DFT results

PBEsol (partly with r²SCAN force constants) + T-matrix and Boltzmann transport gives the F_{C} defect in 4H-SiC (4H polytype, hexagonal (h) C site, charge +1, F relaxed off the site, no free-carrier scattering, 1e20 defects/cm³, averaged over directions) (remark: the same calculation in r2SCAN missed its lab check on dopants that give free carriers; from a small supercell, whose images affect the defect strongly; rough, as an atom is too loosely held to be harmonic) a lattice thermal conductivity at 300 K with defect scattering from the mass difference only of 412 W m⁻¹ K⁻¹.